Simulation summary

## half-Heusler ErPtBi
WC results
net magnetic moment: 0.89 μB per atom